DFT results

With revPBE+D3, we obtain for a layered hexagonal AlN(10-10) slab (8.6 Å thick) an E_vac − E_CBM of 2.81 eV. When AlN (P63mc) is measured, the electron affinity is 1.9 eV.
Calculations on Zn_Ga in monoclinic GaInO₃ (1 out of 6) with DFT (r2SCAN) (remark: doubtful: it includes the strain energy of another functional's geometry) yield a ΔE_sub of 3.29 eV.
Calculations on V_N (q = 0) (site 1 of 2) in Ta₆CN₂ (P312) (27-site supercell) with DFT-PBEsol yield an electronic DOS in a window of about ±0.4 eV centered on the Fermi energy of 0.448 states/eV per atom.
Calculations on Ti₂ZrC₃ (Immm) with DFT-PBE yield a ρ of 5.511 g cm⁻³, a mean NN distance of 2.198 Å, an a-axis lattice constant of 3.162 Å, a b lattice parameter of 4.487 Å, a cell parameter along the c axis of 9.473 Å and an average distance between Zr and its 6 nearest neighbours of 2.275 Å.
Calculations on a 4H-Ge(0001) slab (6.7 Å film with H-terminated surfaces) with RPBE yield an E_vac − E_CBM of 3.68 eV.
Calculations on Bi₂In₂Eu (P-3m1) with PET-OMat-S (machine-learned potential) yield an atomic volume of 34.6 Å³/atom.
With PBE+D3, we obtain for Mg₂Ge₂C₂SeS (Fmm2) an electron effective mass m* of 0.35 m_0.
With PET-OMat-S (machine-learned potential), we obtain for NiPdCoFe₃ (Amm2) a ΔEf of 0.01 eV per atom.
With DFT-PBEsol, we obtain for the (100) surface of In2Ga3As5 (C2) (18.5 Å film) an E_vac − E_CBM of 3.92 eV.
With revPBE+D3(BJ), we obtain for a Sb₂AsS₂(110) slab (C2/m) (11.0 Å thick) an E_vac − E_CBM of 4.76 eV.
Calculations on a two-dimensional (2D) nanosheet of Re₃Te₂Se₂Br (P-1) (1L) with PBE+D3(BJ) yield a valence band maximum below the vacuum level of 5.75 eV.
Calculations on V_O (q = 0) (site 2 of 3) in Al₂O₃ (R3m) (O-rich environment, 35 atoms per supercell) with DFT (LDA) (remark: doubtful: it includes the strain energy of another functional's geometry) yield a defect formation energy of 7.18 eV.
Calculations on a CuLaOSe(100) slab (P4/nmm) (6.0 Å thick) with DFT-PBE (remark: doubtful: it includes the strain energy of another functional's geometry) yield a surface energy σ of 0.73 J m-2.
Calculations on a sheet of Cr2Br3Cl3 with PBE+rVV10L+U (remark: doubtful) yield an E_vac − E_CBM of 4.56 eV.
Calculations on V_Mg (q = 0) (site 3 of 3) in Zn₂CdMg₃O₆ (P3m1) (36-site supercell) with DFT-PBE yield a total magnetic moment per cell of 1.993 μB and a maximum site-projected spin moment of 0.280 μB.
With HSE06@PBE, we obtain for a two-dimensional (2D) nanosheet of 2H-MoTe₂ (P6₃/mmc) (1L) a valence band maximum below the vacuum level of 4.97 eV. Experimentally, MoTe2 (P63/mmc) has an ionisation energy of 4.9 eV ((0001) face, photoemission).